NiSi(010) (clean surface, Pnma indexing, b = shortest axis), surface Ni atom (bonded to 5 Si, and to Cl of the adsorbate; level with the adsorbate-free surface's top heavy atom) beside intact adsorbed MoCl5, adsorbed at a surface density of 0.89 × 10¹⁴ per cm² / RPBE ΔSCF on r²SCAN+rVV10 geometries (remark: its lab check passed, but had no case like this; the thin slab distorts; the surface is metastable, as it has a lower form; partly dissociated, with a bond stretched by over 18%; its calibration, in a metal, may not carry over; at best metastable, as a reacted form is lower) / core-level Ni 2p3/2 binding energy (from the Fermi level, calibrated to one measured line): 852.60 eV
reaction 2 Ni(dmap)2(g) + 2 SiHCl3(g) → Ni2Si(s) + 4 CH3N(CH3)CH2C(CH3)O(g) + SiCl4(g) + 2 H2(g) + 2 HCl(g), dmap: 1-dimethylamino-2-propoxide / CCSD(T) with measured sublimation enthalpies and rev-vdW-DF2's formation energy of the solid / reaction enthalpy at 298 K: 2.65 eV
amorphous silicon oxycarbide with 9% C and no H (modelled as Si42C10O64), reaction Si-O + NH3 → Si-NH2 + H-O of one molecule with one Si-O bond, mean over 3 typical bonds / PBE0-D3(BJ) on r²SCAN+rVV10 geometries (remark: barely checked against measurements; the glass is a bond-switching model; probably about 0.2 eV too low, to judge by coupled cluster on molecules; at some sites the attacked bond doesn't fully break) / transition-state energy (relative to the free gas and the empty glass): 1.50 eV
Zn2SnO4 [P4122], Ca on Sn's site / HSE06 / distance from the Ca atom to its nearest neighbour, O (charge -2): 2.21 Å / displacement of the Ca atom from the lattice site (charge -2): 0.08 Å
gas-phase dissociative electron attachment e⁻ + VCp2 → VCp + Cp⁻ / r²SCAN-D4//ωB97X-D3(BJ) (remark: not checked against measurements) / thermochemical threshold energy at 0 K: 3.29 eV
m-ZrO$_2$, Ru-for-Zr substitution, total magnetization (μB): 1 for q = -3, 0 for q = -4, metastable minimum for q = -3 / r2SCAN (remark: one charge is never the lowest (negative U); a lower electronic state was found; such values missed their lab check) / relaxation energy (charge -3, from the geometry of charge -4): 1.45 eV / relaxation energy (charge -4, from the geometry of charge -3): 1.34 eV
Ti substituting for Al at the (211) twin boundary in θ-CuAl2, 2.71 solute atoms per nm² / PBEsol + Landauer transport (remark: the same calculation in r2SCAN missed its lab check on pure metals' clean boundaries; may include another fault beside the boundary; the solute changed the boundary's structure; may not be converged) / specific resistance added to the clean boundary's: 0.199 fΩ m² / specific resistance: 1.07 fΩ m² / mean electron reflection probability: 51.3 % / Landauer conductance per area: 0.4811 ×10¹⁵ S/m²
adlayer of tmm on Ru(10-11), 0.93 nm² cell, tmm: trimethylenemethane / RPBE//rev-vdW-DF2 (remark: a forced packing, past saturation) / mean formation energy per adsorbate (5.4 per nm², against CH4(g) and H2(g)): 5.74 eV
TiO$_2$:Sc,F (α-PbO$_2$ structure, 1 Sc_Ti and 1 F_O per cell of 16 f.u.), relaxed to zero stress, lowest-energy configuration sampled, SG P1 / r²SCAN+rVV10 (remark: not checked against measurements; the α-PbO2-type cell's phonons weren't tested) / shortest lattice constant: 4.552 Å / middle lattice constant: 4.911 Å / longest lattice constant: 5.512 Å / volume per formula unit: 30.80 Å³ / largest displacement from an ideal site: 0.19 Å
gas-phase oxidative addition Ru(cymene) + SiH2Cl2 → Ru(SiH2Cl)(cymene)Cl, cymene: p-cymene / ωB97X-V / Hirshfeld charge on the Ru in the first reactant: 0.19 e
diamond cubic Si [Fd-3m], Mn on Si's site, in its lowest form at each charge / HSE06 / transition level above valence band (0/-1): 0.63 eV / pressure coefficient of the transition level's height above the valence band (0/-1): 2 meV/GPa / pressure coefficient of the transition level's depth below the conduction band (0/-1): -20 meV/GPa; vs expt.: Si (Fd-3m): defect level below the conduction band = 0.43 eV (for Mn, acceptor, substitutional)
aqueous cleavage of the Si-C bond of SiF-CH2 at a corner of the cage Si4(CH2)6, whose other corners bear H (a cluster model of SiC) by HF, 3 additional explicit water molecules, 1 M etchant, associative mechanism / ωB97M-V/C-PCM//B3LYP-D4 (remark: this method missed its lab check; the change with temperature is unreliable) / log10 of the Eyring rate per bond in s⁻¹ (80 °C, 1 mol/L of etchant): -15.6